First-principles data

Compound & System & Method & Remark & Result \\
\hline
NiAl(001)/PbZr0.5Ti0.5O3(001)/NiAl(001) capacitor (P4mm film, Ni-terminated electrodes) under short-circuit boundary conditions & 16 cation planes thick, ending in (Zr,Ti)O2 below and PbO above, ordered alloy, CsCl-type NiAl strained to fit the film, abrupt single-domain model, polarized away from the top interface & r2SCAN+rVV10 & not checked against measurements & out-of-plane strain in the film's middle (relative to the bulk at the same in-plane lattice) -1.4 %; mean out-of-plane polar cation-anion offset in the bulk 0.42 Å \\
metal–ferroelectric–metal stack (P4mm KNbO3 (001) film, TiN (001) electrodes, short-circuited) & 16 cation planes thick, ending in NbO2 below and KO above, rock-salt TiN strained to fit the film, started as one domain, polarized toward the top interface, polarity named as it started & r2SCAN+rVV10 & not checked against measurements; the electrode is strained by up to 6.0%; the film split into two opposed domains, so its polarization and field are only means & out-of-plane strain in the film's middle (relative to the bulk at the same in-plane lattice) -0.9 % \\